Computed values

Compound	Space group	System	Theory	Remark	Result
monoclinic ZrO2	P21/c	Sr on Zr's site next to Sr on Zr's site	hybrid DFT (HSE06)	-	association energy for (Sr<sub>Zr</sub>-Sr<sub>Zr</sub>)′′′′ from Sr<sub>Zr</sub>′′ + Sr<sub>Zr</sub>′′ (> 0 is attractive) -0.54 eV
HfZrO4	Pc	Sc on Hf's site next to Ti on Hf's site, an ordered alloy	PBE0	-	association energy for (Sc<sub>Hf</sub>-Ti<sub>Hf</sub>)<sup>×</sup> from Sc<sub>Hf</sub><sup>×</sup> + Ti<sub>Hf</sub><sup>×</sup> (> 0 is attractive) 0.14 eV; association energy for (Sc<sub>Hf</sub>-Ti<sub>Hf</sub>)′ from Sc<sub>Hf</sub>′ + Ti<sub>Hf</sub><sup>×</sup> (> 0 is attractive) 0.08 eV; association energy for (Sc<sub>Hf</sub>-Ti<sub>Hf</sub>)′′ from Sc<sub>Hf</sub>′ + Ti<sub>Hf</sub>′ (> 0 is attractive) -0.12 eV; association energy for (Sc<sub>Hf</sub>-Ti<sub>Hf</sub>)′′′ from Sc<sub>Hf</sub>′ + Ti<sub>Hf</sub>′′ (> 0 is attractive) -0.26 eV
wurtzite GaN	P63mc	Ca on Ga's site next to P on N's site	hybrid DFT (HSE06)	Ca_Ga–P_N(+5) can rearrange into a lower defect; Ca_Ga–P_N(+5) may not be converged; Ca_Ga–P_N can rearrange into a lower defect	association energy for E<sub>F</sub> at the VBM (> 0 is attractive) 2.86 eV
monoclinic gallium(III) oxide	-	magnesium atom occupying a gallium lattice site neighboring an iron atom occupying a gallium lattice site	hybrid DFT (HSE06)	-	association energy for Fermi level at the host's own trapped hole's level (> 0 is attractive) 0.29 eV; association energy for E<sub>F</sub> at midgap (> 0 is attractive) 0.04 eV; association energy for E<sub>F</sub> at the CBM (> 0 is attractive) -0.35 eV; association energy for neutral pair from neutral constituents (> 0 is attractive) 0.44 eV
alpha-quartz silica	-	interstitial oxygen neighboring a sulfur atom occupying an oxygen lattice site	DFT (r2SCAN)	S_O–O_i(+2) has rearranged away from the named sites; the host may rearrange around S_O–O_i(+2)	association energy for (S<sub>O</sub>-O<sub>i</sub>)<sup>••</sup> from S<sub>O</sub><sup>•</sup> + O<sub>i</sub><sup>•</sup> (> 0 is attractive) 3.16 eV
rutile germania	P4<sub>2</sub>/mnm	nitrogen atom occupying an oxygen lattice site neighboring a gallium atom occupying a germanium lattice site	PBE0	-	association energy for (Ga<sub>Ge</sub>-N<sub>O</sub>)′ from Ga<sub>Ge</sub>′ + N<sub>O</sub><sup>×</sup> (> 0 is attractive) -0.17 eV; association energy for (Ga<sub>Ge</sub>-N<sub>O</sub>)′′ from Ga<sub>Ge</sub>′ + N<sub>O</sub>′ (> 0 is attractive) -0.84 eV
wurtzite ZnO	P63mc	Na on Zn's site next to a vacancy of O	DFT (r2SCAN)	a level of Na_Zn may be missing	association energy for (Na<sub>Zn</sub>-v<sub>O</sub>)<sup>•</sup> from Na<sub>Zn</sub>′ + v<sub>O</sub><sup>••</sup> (> 0 is attractive) 1.28 eV; association energy for (Na<sub>Zn</sub>-v<sub>O</sub>)′ from Na<sub>Zn</sub>′ + v<sub>O</sub><sup>×</sup> (> 0 is attractive) 0.25 eV
m-hafnia	-	lithium interstitial neighboring a silicon atom occupying a hafnium lattice site	hybrid DFT (HSE06)	-	association energy for Fermi level at the host's own trapped hole's level (> 0 is attractive) 0.49 eV; association energy for E<sub>F</sub> at midgap (> 0 is attractive) 1.09 eV; association energy for neutral pair from neutral constituents (> 0 is attractive) 1.81 eV